When Zn3PbSe4 in Pm-3m is calculated with HSE06 hybrid DFT, the N(E) within ~0.4 eV of EF is 0.138 states/eV per atom and the maximum zone-centre phonon frequency ω_max of the modelled cell is 184.2 cm⁻¹.

We ran r2SCAN meta-GGA on a chromium substitutional on zinc (4-fold site) in Mo₃O₈Zn₂ in P6₃mc, No. 186 (substituted fraction x = 1/4) (remark: doubtful: this method may have relaxed the cell to another structure than the given one) and found that its energy of substitution is 0.23 eV.

We ran HSE12s on the (010) surface of CaMg5Cu2 in Immm (12.3 Å film) (remark: doubtful: it includes the strain energy of another functional's geometry) and found that its surface formation energy is 0.78 J/m2.

We ran GGA-PBEsol on the (10-10) surface of BaCu4As2 in R-3m (6.0 Å film) and found that its N(E) within ~0.2 eV of EF is 0.350 states/eV per atom.

When a neutral tellurium interstitial in InKTe₂ in I4/mcm, No. 140 (32-atom simulation cell, with respect to the elemental phases) is calculated with DFT-LDA (remark: doubtful: it includes the strain energy of another functional's geometry), the formation energy is 0.66 eV.

We ran HSE12 on CdHg₃Se₂Te₂ (11-20) in R3m, No. 160 (6.7-Å-thick slab) (remark: doubtful: it includes the strain energy of another functional's geometry) and found that its surface formation energy is 0.19 J/m2.

We ran TASK on a two-dimensional crystal of tetragonal antiperovskite ClHLi₂O (thickness 1 layer) (remark: doubtful) and found that its calculated Eg is 5.22 eV.

We ran r²SCAN+rVV10 on a sheet of Pt2Se3Te in C2/m (3 layers) and found that its electron affinity is 4.73 eV.

We ran MS-PBEl on a germanium substitutional on aluminum in AlBaMgPd in R3m, No. 160 (substituted fraction x = 1/8) (remark: doubtful: it includes the strain energy of another functional's geometry) and found that its energy of substitution is -0.51 eV.

When the (11-20) surface of Sn2Si7C in R3m (7.7 Å film) is calculated with HSE06 hybrid DFT, the N(E) within ~0.2 eV of EF is 0.236 states/eV per atom.

When a gold substitutional on molybdenum in D019 Co₃Mo (substituted fraction x = 1/6) is calculated with DFT-LDA, the N(E) within ~0.4 eV of EF is 1.208 states/eV per atom, the near-EF spin polarization is -12.07 %, the total magnetic moment per cell is 9.51 μB and the highest spin moment of any atom is 0.797 μB.

We ran r2SCAN meta-GGA on Cs₃Ho₂Se₆Y in C2/m, No. 12 (remark: not the ground state) and found that its net magnetic moment μ is 0.67 Bohr magnetons per atom.

When FeNi4Zn3 in P4/mmm is calculated with MS1, the N(E) within ~0.4 eV of EF is 0.436 states/eV per atom, the near-EF spin polarization is -23.64 % and the highest spin moment of any atom is 3.018 μB.

We ran HISS on KO₃Ta (11-20) in R-3, No. 148 (10.9-Å-thick slab) and found that its ionization potential is 8.13 eV.

When a two-dimensional crystal of Hf₂S₄Se₂Zr in Cm, No. 8 (2-layer slab) is calculated with MGGAC (remark: doubtful), the electron affinity is 5.21 eV.

When a neutral carbon monovacancy in C₂Ca₂Ni in P-3m1, No. 164 (30-site supercell) is calculated with rev-vdW-DF2, the N(E) within ~0.4 eV of EF is 0.537 states/eV per atom.

We ran GGA-PBEsol on Cl substituting for P (4-fold site) in Sr2Pd4P3 in I-4m2 (1 in 15) and found that its N(E) within ~0.4 eV of EF is 0.403 states/eV per atom.

We ran GGA-PBEsol on V substituting for W in WN2 in Fd-3m (6.25% V) and found that its calculated widest band gap in the vicinity of the Fermi level is 0.599 eV and its calculated energy separation between the highest filled and lowest empty states is 0.000 eV.

When a (001)-oriented slab of Tm (t ≈ 8 Å, outermost Tm atoms replaced with La) is calculated with r2SCAN meta-GGA (remark: doubtful: the cell isn't fully relaxed), the net magnetic moment μ is 1.23 Bohr magnetons per atom.

When a (110)-oriented slab of Pd₂Pt₃ (film thickness ~8 Å, {100}-oriented with respect to the parent cubic axes, Cu in place of the outermost Pd) is calculated with HSE06 hybrid DFT, the calculated Eg is 0.00 eV.

When HgSe₂Zn (010) in Cm, No. 8 (4.1-Å-thick slab) is calculated with SG4, the electron affinity is 3.76 eV.

When the (11-20) surface of MoCoNi in P3m1 (5.2 Å film) is calculated with TM, the N(E) within ~0.2 eV of EF is 1.176 states/eV per atom, the near-EF spin polarization is -34.81 % and the highest spin moment of any atom is 1.565 μB.

We ran r²SCAN+rVV10 on In4HfSn2O12 in P1 (remark: doubtful: it includes the strain energy of another functional's geometry) and found that its formation enthalpy is -2.26 eV/atom.

When BrI₂Na₃ in I4/mmm, No. 139 is calculated with HSE06 hybrid DFT, the average volume per atom is 31.8 A^3/atom.